Simulation summary

With r²SCAN+rVV10, we obtain for a surface Mo atom (bonded to O and 10 Mo, and to O of the adsorbate; 1.2 Å below the adsorbate-free surface's top heavy atom; one of 2 alike) beside intact adsorbed MoOCl4 on Mo(110) surface with a 1/2 ML (2×1) oxygen overlayer in threefold sites (coverage 0.89 × 10¹⁴ cm⁻²) (remark: partly dissociated, with a bond stretched by over 18%; at best metastable, as a reacted form is lower) a bond length Mo-O of 2.11 Å, a shortest bond length Mo-Mo of 2.65 Å, a longest bond length Mo-Mo of 3.15 Å and a bond length Mo-O (to the adsorbate) of 2.05 Å.